Computed values

r²SCAN run on V_O near the a-Y2O3/a-SiO2 interface, 5.3 Å into the amorphous Y2O3 from interface 1, at a site bonded to 3 Y (remark: one site in one model; a lower structure may be missing; the same calculation in HSE06 missed its lab check) finished: thermodynamic charge-state transition energy (+2/+1) measured from the valence band top of amorphous Y2O3 = 2.80 eV